First-principles data

RPBE predicts that substitutional W on the Al site of the Σ9(221)[1-10] symmetric tilt grain boundary in CsCl-type RuAl (solute coverage 1.25 atoms/nm²) (remark: not checked against measurements; the solute's site lies off the boundary plane) has an E_seg at the most stable site vs. the same site type in bulk RuAl (negative if bound) of 0.32 eV.